The (0 1 1) facet of B31 RhGe was studied in DFT-r2SCAN (remark: on (011), with the saddle 0.02 eV below the gas), where its ΔE‡_diss from H2(g) (r²SCAN) equals 0 eV.

Within DFT-HSE06, La2SnI8 [C2/m] is found to have a calculated minimum direct band gap of 2.56 eV and a bandgap calculated with spin–orbit coupling (SOC) of 2.30 eV.

TiGeSi [C2/c] was studied in DFT-r2SCAN, where its modulus of rigidity (G) equals 105 GPa and its tensile modulus equals 251 GPa.

The (1 1 2) facet of TiAl3-type TaGa3 was studied in RPBE (remark: on (112), nearest to Ta), where its RPBE activation energy for H2 dissociation from the gas phase equals 0.03 eV.

GdMn2O5 [Pbam] was studied in r²SCAN+U, where its highest magnetic moment on any atom equals 6.88 μ_B, its magnetization equals 0.00 T and its energy advantage of parallel spin alignment over the best alternative arrangement equals -5 meV per magnetic atom.

Hf6Pb2Si [No. 189] was studied in DFT-r2SCAN, where its modulus of rigidity (G) equals 65 GPa and its tensile modulus equals 164 GPa.

Cu2ZnSiSeS3 [No. 1] was studied in DFT-HSE06, where its calculated minimum direct band gap equals 2.73 eV and its bandgap calculated with spin–orbit coupling (SOC) equals 2.72 eV.

Within DFT-r2SCAN, Mn3Pd9In3Al [No. 221] is found to have a modulus of rigidity (G) of 31 GPa and a tensile modulus of 87 GPa.

Within r²SCAN+rVV10, the (0 6 1) facet of NaTlBi4 [No. 63] is found to have a work function Φ of 3.76 eV.

Within DFT-r2SCAN, ScBr [No. 166] (remark: the magnetic order is undecided) is found to have a net magnetic moment μ of 0.42 μB/atom.

Ni10SnGeO8(BO3)4 [No. 11] was studied in r²SCAN+U, where its modulus of rigidity (G) equals 85 GPa and its tensile modulus equals 221 GPa.

The (0 5 1) facet of Cu2SnTe2Se [No. 44] was studied in r²SCAN+rVV10, where its γ_surf equals 0.47 J/m².

Within DFT-r2SCAN, the (1 0 1) facet of CaCu2Si [No. 62] is found to have a r2SCAN energy change on adsorption of H2O without dissociation of -1.06 eV.

PbLaSe3 [P21/c] was studied in r²SCAN+rVV10, where its ρ equals 6.49 g/cm³, its E_hull (compound itself excluded from the hull) equals 247 meV/atom, its cohesive energy (E_coh) equals 4.32 eV per atom and its DOS at EF equals 0.38 per eV per atom.

ZrAl3-type MgPd3 was studied in r²SCAN with the RPA's correction, where its mean energy of a vacancy set including the random-phase approximation correction equals 1.54 eV.

Within DFT-r2SCAN, the (01-12) facet of NiCuAl [No. 156] (ISPIN = 1) is found to have a γ_surf of 1.75 J/m².

The (1 1 4) facet of Ca8ZrTi7O24 [No. 87] was studied in DFT-r2SCAN, where its γ_surf equals 1.25 J/m².

A neutral Ag monovacancy in AgCdInSe3 [No. 9] (Ag-rich) was studied in r²SCAN+rVV10, where its energy of formation equals 0.67 eV.

Within DFT-HSE06, CaCrO4 [No. 141] is found to have a calculated energy band gap of 3.69 eV.

The (0001) facet of trigonal Ti2C [No. 166] was studied in DFT-r2SCAN, where its γ_surf equals 1.97 J/m².

wolframite-type GaTaO4 [No. 13] was studied in DFT-r2SCAN, where its enthalpy of formation equals -2.69 eV per atom.

Within RPBE, the (0001) facet of Pt2S3 [No. 166] is found to have a ΔE_O (RPBE) of 1.66 eV, an energy of adsorption of CO (GGA-RPBE) of -0.01 eV and a RPBE adsorption energy of O relative to that of CO of 1.67 eV.

Within DFT-r2SCAN, Zr4SiC2 [No. 63] is found to have a ρ of 6.11 g/cm³, an E_hull (compound itself excluded from the hull) of 58 meV/atom, a cohesive energy (E_coh) of 6.98 eV per atom and a DOS at EF of 0.44 per eV per atom.

Within DFT-r2SCAN, IrO2(OH) [No. 15] is found to have an enthalpy of formation of -0.81 eV per atom.

The (1 3 0) facet of V3SiC [No. 63] was studied in r²SCAN+rVV10, where its γ_surf equals 2.29 J/m².

MgZn2Se3 [No. 9] was studied in DFT-HSE06, where its calculated minimum direct band gap equals 2.84 eV.

Within DFT-r2SCAN, a neutral Co monovacancy in Mn6Co5Ga [No. 65] (Co-rich) is found to have an energy of formation of 1.78 eV.

A15 Mo3Ge [No. 223] was studied in DFT-r2SCAN, where its minimum site-exchange energy of two unlike atoms equals 2.91 eV.

GeSb2Se4 [No. 166] was studied in evGW0, where its calculated energy band gap equals 0.51 eV.

Within DFT-HSE06, ZnGaON [Pmc21] is found to have a cell volume per atom of 11.8 Å3/atom.

Within DFT-HSE06, NaSmO2 [No. 166] (remark: 4f levels left out) is found to have a calculated minimum direct band gap of 5.67 eV and a bandgap calculated with spin–orbit coupling (SOC) of 5.62 eV.

Within r²SCAN+rVV10, a neutral Te monovacancy in InAsTe3 [No. 11] is found to have a vacancy-induced change in total magnetic moment of 0.00 μ_B.